Compound, Space group, Functional, Remark, "Energy of mixing ΔE_mix (reference states: In₃GaTe₄ and Al₃GaTe₄, both in space group I4̄2m) [meV/atom]"
GaIn₂AlTe₄, #23, PBE, doubtful: the cell and its end members may not have kept one structure, 64.69